Computed values

O vacancy with 2 N in place of 2 O beside it near the interface of amorphous Al2O3 on bixbyite In2O3(001), z = 0.1 Å into amorphous Al₂O₃, with z = 0 at interface 1
functional: TASK
remark: one site in one model; shallow levels aren't counted; includes a wider rearrangement of the stack
stable charge with the Fermi level at the VBM of bixbyite In2O3: 3 e
stable charge with the Fermi level at the CBM of bixbyite In2O3: 0.00 e